Simulation summary

potassium tungsten nitride KW4N6 in Pmm2, no. 25 by r²SCAN -> volume per atom 13 Å³ per atom
intermetallic Zn3Ga in P63/mmc, no. 194 by r²SCAN -> volume per atom 16 Å³ per atom
orthorhombic CsMgH3 by r²SCAN+rVV10 -> volume per atom 17 Å³ per atom
intermetallic Tm2ZrNi2 in P-1, no. 2 by r²SCAN -> volume per atom 20 Å³ per atom